First-principles data

- TaIrRhZn (I-4m2), neutral Ta-on-Zn antisite, 32-atom cell: r2SCAN+SOC electronic density of states near the Fermi level (within about 0.4 eV) 0.373 states/eV per atom